{"compound": "CdZnGe2As4", "space_group": "I-4", "system": "under uniaxial strain of +1.6% in the [001] direction", "method": "optPBE-vdW", "calculated band gap [eV]": 0.00}
{"compound": "SnPt2S2Se4", "space_group": "P3m1", "method": "HSE06+D3(BJ)", "remark": "doubtful", "calculated band gap [eV]": 0.21}
{"compound": "Ca3Hf2Se7", "space_group": "I4/mmm", "method": "PET-OMat-S (machine-learned potential)", "volume [Å³ per atom]": 27.7}
{"compound": "Cr4Mg", "space_group": "I4/m", "method": "LAK", "calculated band gap [eV]": 0.00}